First-principles data

A neutral Cl vacancy (VCl) (site 3 of 3) in ordered MgCl1.5Br0.5 in P3m1 (24-atom cell) was studied in PBE+D3, where its computed widest gap near the Fermi level equals 2.497 eV and its computed gap between filled and empty levels equals 0.000 eV.